First-principles data

Q: What does HISS+SOC give for Al2Ga3InN6(100) (#5) (film thickness 9.6 Å) (remark: doubtful: it includes the strain energy of another functional's geometry)?
A: The surface energy per unit area is 2.18 J/m^2.

Q: What does HSE12s+SOC give for ZnNi2La2(100) (#71) (film thickness 6.5 Å) (remark: doubtful: it includes the strain energy of another functional's geometry)?
A: The surface energy per unit area is 0.99 J/m^2.

Task: estimate the DFT (r2SCAN) result for the (110) surface of MgSc3Ni2 (P4/mmm) (4.4 Å film).
Answer: surface energy per unit area 1.19 J/m^2

Q: What does vdW-DF2 give for Ru3Sc3Ge2Si(10-10) (#189) (film thickness 12.0 Å) (remark: doubtful: it includes the strain energy of another functional's geometry)?
A: The surface energy per unit area is 1.44 J/m^2.

Task: estimate the PET-OMat-S (machine-learned potential) result for CoRuCaSi2(100) (#119) (film thickness 8.0 Å).
Answer: surface energy per unit area 1.83 J/m^2

Task: estimate the DFT (r2SCAN) result for AlCu2LaMg(100) (#119) (film thickness 4.1 Å).
Answer: surface energy per unit area 1.12 J/m^2

Q: What does HISS give for the (010) surface of Cd2SnO4 (Pbam) (9.9 Å film) (remark: doubtful: it includes the strain energy of another functional's geometry)?
A: The surface energy per unit area is 0.92 J/m^2.

Task: estimate the r2SCAN+SOC result for Ta2ZrHfSi2(100) (#107) (film thickness 9.5 Å) (remark: doubtful: it includes the strain energy of another functional's geometry).
Answer: surface energy per unit area 2.58 J/m^2

Q: What does HSE12s give for FeNbGe(010) (#62) (film thickness 5.7 Å) (remark: doubtful: it includes the strain energy of another functional's geometry)?
A: The surface energy per unit area is 2.81 J/m^2.

Task: estimate the MACE-MPA-0 (machine-learned potential) result for CaCsSbCl6(11-20) (#149) (film thickness 10.5 Å).
Answer: surface energy per unit area 0.16 J/m^2

Task: estimate the DFT (r2SCAN) result for CuAu3(11-20) (#166) (film thickness 8.5 Å).
Answer: surface energy per unit area 1.19 J/m^2

Task: estimate the hybrid DFT (HSE06) result for Au2Nb(11-20) (#191) (film thickness 11.6 Å) (remark: doubtful: it includes the strain energy of another functional's geometry).
Answer: surface energy per unit area 1.98 J/m^2

Q: What does DFT (LDA) give for perovskite calcium metaplumbate(100) (film thickness 5.9 Å) (remark: doubtful: it includes the strain energy of another functional's geometry)?
A: The surface energy per unit area is 1.21 J/m^2.

Task: estimate the r2SCAN+SOC result for Nb2Ta9(001) (#12) (film thickness 10.9 Å).
Answer: surface energy per unit area 2.97 J/m^2

Q: What does hybrid DFT (HSE06) give for the (100) surface of Pt2Cu (Pnma) (7.6 Å film) (remark: doubtful: it includes the strain energy of another functional's geometry)?
A: The surface energy per unit area is 1.98 J/m^2.

Task: estimate the r2SCAN+rVV10 result for the (10-10) surface of ZrNbMn4 (P-3m1) (4.2 Å film) (remark: doubtful: it includes the strain energy of another functional's geometry).
Answer: surface energy per unit area 2.24 J/m^2